* hafnium tin oxide HfSnO₄ (Cmmm, no. 65), neutral hydrogen at an interstitial site, 48-atom supercell, referenced to the pure elements: MACE-MPA-0+D3(BJ) (machine-learned potential) formation energy -0.4 eV
* niobium silicide Nb₃Si₂ (P4/mbm, no. 127), (101) slab, 10.8 Å thick: r2SCAN meta-GGA work function 3.8 eV
* FeSO₄F (C2/c, no. 15): LDA+U (remark: not the ground state) calculated widest gap in the density of states around EF 1.635 eV, calculated ε(lowest unoccupied) − ε(highest occupied) 1.635 eV
* ordered Sn₀.₅Ge₀.₅S₀.₇₅Se₁.₂₅ (P3m1, no. 156), tin-site indium (next to 6 Se), 1 of 6 replaced: SevenNet-l3i5+D3(BJ) (machine-learned potential) substitutional energy 0.3 eV